Computed values

Ge/MgS1−xSex (x = 0.0625) heterojunction, strained to GaAs (110) by HSE06+SOC -> VBO (Ge − MgS0.9375Se0.0625) 3.14 eV, theoretical bandgap of Ge 0.711 eV, theoretical bandgap of MgS0.9375Se0.0625 4.33 eV
rhombohedral Zr3O(0001)/rhombohedral Al2O3(0001) stack by r²SCAN+rVV10 (remark: this method failed a lab check: work of separation) -> work of separation per unit area 1.83 J/m^2
film of a-BeO on GaN by r²SCAN with hybrid band edges (remark: a learned potential made the glass) -> valence band offset (barrier for holes from GaN into BeO) 2.05 eV
tetragonal TiAlN2(001) [rock salt (100)]/cubic KMgF3(100) stack, lattice match 2 by r²SCAN+rVV10 -> minimum atom–atom distance between film and substrate 2.12 Å, interface dipole 1.43 eV
cubic LaPb3(100)/rock-salt MgO(100) stack by r²SCAN+rVV10 (remark: this method failed a lab check: work of separation) -> work of separation per unit area 0.549 J/m^2
cubic BaF2(110)/orthorhombic LaGaO3(001) stack by r²SCAN+rVV10 with HSE06 band edges -> VBO (BaF2 − LaGaO3) -2.85 eV, CBO (BaF2 − LaGaO3) 0.484 eV
pyrochlore La2Zr2O7(110)/cubic CdF2(110) stack by r²SCAN+rVV10 -> work of separation per unit area 1.27 J/m^2, minimum atom–atom distance between film and substrate 2.19 Å, interface dipole -0.698 eV
Ir contact to Ge(110) by r²SCAN with HSE06 band edges (remark: this method failed a lab check: a barrier's change between two nitrides or other such compounds on Si or Ge) -> n-type Schottky barrier height 0.446 eV, p-type Schottky barrier height 0.207 eV [experimental value: Ir on Ge: Schottky barrier for electrons 0.42 eV (300 K, n-type; average where reported values spread)]
hexagonal BN(0001)/monoclinic HfO2(10-1) stack by r²SCAN+rVV10 -> work of separation per unit area 0.503 J/m^2, minimum atom–atom distance between film and substrate 1.53 Å, interface dipole 0.678 eV
L12 VRh3(100)/tetragonal BaTe2(101) stack by r²SCAN+rVV10 -> minimum atom–atom distance between film and substrate 2.61 Å, interface dipole 0.481 eV
perovskite Ti3AlC(110)/rhombohedral Al2O3(0001) stack by r²SCAN+rVV10 -> minimum atom–atom distance between film and substrate 2.17 Å, interface dipole 1.13 eV
In0.5Al0.3125Ga0.1875As/GaAs0.0625Sb0.9375 on InP(001) by HSE06+SOC -> CBO (GaAs0.0625Sb0.9375 − In0.5Al0.3125Ga0.1875As) 0.568 eV, VBO (In0.5Al0.3125Ga0.1875As − GaAs0.0625Sb0.9375) -0.994 eV, theoretical bandgap of In0.5Al0.3125Ga0.1875As 1.11 eV, theoretical bandgap of GaAs0.0625Sb0.9375 0.688 eV
orthorhombic V2MoO8(010)/hexagonal MoS2(0001) stack by r²SCAN+rVV10 with HSE06 band edges -> VBO (V2MoO8 − MoS2) -1.93 eV, CBO (V2MoO8 − MoS2) -1.43 eV
hexagonal Hf(10-11)/rhombohedral CuAlO2(11-20) interface by r²SCAN+rVV10 with HSE06 band edges (remark: this method failed a lab check: a barrier's change between two metals on one substrate) -> n-type Schottky barrier height 1.49 eV, p-type Schottky barrier height 2.01 eV
cubic NaCl(100)/tetragonal PrSF(001) stack, lattice match 2 by r²SCAN+rVV10 -> work of separation per unit area 0.220 J/m^2, minimum atom–atom distance between film and substrate 3.10 Å, interface dipole -0.659 eV
hexagonal GaS(0001)/monoclinic MnPS3(001) stack by r²SCAN+rVV10 with HSE06 band edges -> VBO (GaS − MnPS3) 0.710 eV, CBO (GaS − MnPS3) 0.000574 eV
hexagonal Ba4Ta2O9(0001)/hexagonal perovskite Ba5Ta4O15(0001) stack by r²SCAN+rVV10 -> work of separation per unit area 1.16 J/m^2, minimum atom–atom distance between film and substrate 2.53 Å, interface dipole -1.78 eV
In0.25Ga0.75As0.8125P0.1875/AlxGa1−xAs (x = 0.375) heterojunction, strained to GaAs (001) by HSE06+SOC -> CBO (Al0.375Ga0.625As − In0.25Ga0.75As0.8125P0.1875) 0.439 eV, VBO (In0.25Ga0.75As0.8125P0.1875 − Al0.375Ga0.625As) 0.208 eV, theoretical bandgap of In0.25Ga0.75As0.8125P0.1875 1.17 eV, theoretical bandgap of Al0.375Ga0.625As 1.81 eV
Si0.09375Ge0.90625/Si0.9375Ge0.0625 on Si0.375Ge0.625(001) by HSE06+SOC -> CBO (Si0.9375Ge0.0625 − Si0.09375Ge0.90625) -0.674 eV, VBO (Si0.09375Ge0.90625 − Si0.9375Ge0.0625) 0.594 eV, theoretical bandgap of Si0.09375Ge0.90625 0.802 eV, theoretical bandgap of Si0.9375Ge0.0625 0.722 eV
cubic YH2(111)/fcc Pt(111) stack by r²SCAN+rVV10 -> work of separation per unit area 3.67 J/m^2, minimum atom–atom distance between film and substrate 1.69 Å, junction contact potential -2.96 eV
rock-salt KH(110)/orthorhombic CsPbBr3(010) stack, lattice match 2 by r²SCAN+rVV10 with HSE06 band edges -> VBO (KH − CsPbBr3) -1.93 eV, CBO (KH − CsPbBr3) 0.909 eV
Pt3Be on an a-HfSiO4 substrate by r2SCAN (remark: a learned potential made the glass; this method failed a lab check: effective work function on HfO₂) -> Φ_m,eff 5.23 eV
hexagonal Ru(0001)/tetragonal HfO2(101) stack by r²SCAN+rVV10 (remark: this method failed a lab check: work of separation) -> work of separation per unit area 1.59 J/m^2
Cmcm BaPd(010) on Pmmn Cu3Sn(100) by r²SCAN+rVV10 -> work of separation per unit area 1.30 J/m^2, minimum atom–atom distance between film and substrate 2.76 Å, junction contact potential -2.62 eV
monoclinic Pt6Si5(001)/hexagonal GaS(0001) stack by r²SCAN+rVV10 (remark: this method failed a lab check: work of separation) -> work of separation per unit area 0.854 J/m^2
ferroelectric orthorhombic ZrO2(210)/hexagonal GaN(11-20) stack by r²SCAN+rVV10 with HSE06 band edges -> VBO (ZrO2 − GaN) -1.47 eV, CBO (ZrO2 − GaN) 0.829 eV [experimental value: the interface of GaN with ZrO2: valence band offset 1 eV (GaN's edge is the higher, film, ZrO2 by atomic layer deposition, XPS), conduction band offset 1.2 eV (ZrO2's edge is the higher, film, ZrO2 by atomic layer deposition, XPS)]
Ba(BF4)2 (space group P-4n2, No. 118) by r2SCAN -> epitaxial strain on germanium (001) at the optimal symmetry-conserving lattice match 0.4 %, smallest commensurate supercell area on Ge(001) with at most 2% strain 64 Å², misfit strain for the best simple symmetry-preserving match to Ge(001) 0.4 %, lattice mismatch strain with Ge(001) at the best simple match 0.4 %
fcc Pt(111)/α-SnWO4(010) stack by r²SCAN+rVV10 (remark: this method failed a lab check: work of separation) -> work of separation per unit area 1.46 J/m^2
cubic ScSe(100)/cubic LiCl(100) stack by r²SCAN+rVV10 -> minimum atom–atom distance between film and substrate 3.32 Å, interface dipole 0.277 eV
orthorhombic AlGaN2(100) [wurtzite (11-20)]/monoclinic BiO2(100) stack by r²SCAN+rVV10 with HSE06 band edges -> VBO (AlGaN2 − BiO2) 1.00 eV, CBO (AlGaN2 − BiO2) 3.08 eV
fcc Ag(110)/trigonal MgI2(0001) interface by r²SCAN+rVV10 with HSE06 band edges (remark: this method failed a lab check: a barrier's change between two metals on one substrate) -> n-type Schottky barrier height 0.775 eV, p-type Schottky barrier height 3.36 eV
ZnSe1−xTex (x = 0.75)/Hg0.1875Cd0.5Mg0.3125S0.5Se0.5 heterojunction, strained to InP (001) by HSE06+SOC -> CBO (Hg0.1875Cd0.5Mg0.3125S0.5Se0.5 − ZnSe0.25Te0.75) -1.09 eV, VBO (ZnSe0.25Te0.75 − Hg0.1875Cd0.5Mg0.3125S0.5Se0.5) 1.08 eV, theoretical bandgap of ZnSe0.25Te0.75 1.86 eV, theoretical bandgap of Hg0.1875Cd0.5Mg0.3125S0.5Se0.5 1.86 eV